First-principles data

BaGa$_{2}$H$_{2}$ [P$\bar{3}$m1], Si-for-Ga substitution, 1 in 12 by DFT-r2SCAN -> substitution energy 0.6 eV
orthorhombic ferrous disulfide, Se-for-S substitution, 1 in 16 by DFT-HSE06 -> theoretical largest spacing between adjacent energy levels near the Fermi level 2.292 eV, theoretical energy gap between occupied and unoccupied states 2.292 eV
InGaAlAs3 [P3m1], (11-20) surface, 8.2 Å film by rSCAN -> ionization energy 5.4 eV
Zr$_{2}$As$_{3}$Se [P4mm], neutral missing As atom (5-fold site), 24-atom cell by DFT-PBEsol -> density of states N(E) averaged over approximately E$_{F}$ ± 0.4 eV 0.341 states/eV per atom
beta-RuP4 [P-1] by DFT-PBE -> theoretical minimum vertical band gap 1.360 eV; vs expt.: band gap = 0.64 eV (h, triclinic, powder, 400 to 550 K, thermal gap, twice the resistivity activation energy, resistivity vs temperature)
Pb2Sn2Se3S, sheet by PW91 (remark: doubtful) -> CBM depth below vacuum 2.9 eV
FeGa [Pm-3m], Si substituting for Ga, 1 in 16 by SevenNet-l3i5 (machine-learned potential) -> substitution energy -0.5 eV
PtPdGeSi [Pmn2$_{1}$], neutral interstitial N atom, 32-atom cell, from the pure elements by DFT-PBE (remark: doubtful: it includes the strain energy of another functional's geometry) -> formation energy E$_{f}$ 2.5 eV
Te, (100) film, about 11 Å thick by WC (remark: doubtful) -> density of states N(E) averaged over approximately E$_{F}$ ± 0.2 eV 0.505 states/eV per atom
beta-nickel monoaluminide, In-for-Al substitution, 1 in 16 by DFT (LDA) -> density of states N(E) averaged over approximately E$_{F}$ ± 0.4 eV 0.402 states/eV per atom
Fe2CoNi [P4/mmm], (110) surface, 7.2 Å film by DFT-PBE -> magnetic moment per atom 2.0 μ_B/atom
RuCo$_{2}$NiSi$_{8}$ [Cm] by DFT-PBEsol -> cell length a 12.72 angstrom, lattice constant b 3.783 angstrom, cell length c 6.650 angstrom, mass per unit volume 5.285 g/cc, average nearest-neighbor distance 2.308 angstrom, β (conventional cell) 99.48 °